Calculated properties

crystal, case, method, remark, energy of desorption of the gaseous product [eV]
Cl-terminated Si(001)-(2×1), "reaction P(SiH3)3(g) + Cl* → P(SiH3)2* + SiH3Cl(g) (exchange with a surface group; the two bonds swap partners) at a surface Ge atom next to Si, 2.36 nm² cell", rev-vdW-DF2//r2SCAN+rVV10, not checked against measurements; includes a rearrangement after desorption, -0.34